First-principles data

## CaMnSnO4 (Imma)
rigid-ion Morse (force field) results
lowest zone-center optical phonon frequency (negative if imaginary): 103.0 cm^-1

## ordered InP0.5As0.5 (P-4m2), -3% (001) biaxial strain
GFN1-xTB (tight binding) results
lowest zone-center optical phonon frequency (negative if imaginary): 22.74 cm^-1